The 24 In atoms in amorphous-phase InGaZnO4 (defect-free, quenched sample 3) was studied in HSE06 on r2SCAN geometries (remark: such values missed their lab check, which had only other elements; a learned potential made the glass), where its mean size of the quadrupole coupling C_Q of ¹¹⁵In (over all) equals 213 MHz, its mean size of the quadrupole coupling C_Q of ¹¹⁵In (over the 12 bonded to 5 O) equals 207 MHz and its mean size of the quadrupole coupling C_Q of ¹¹⁵In (over the 12 bonded to 6 O) equals 218 MHz.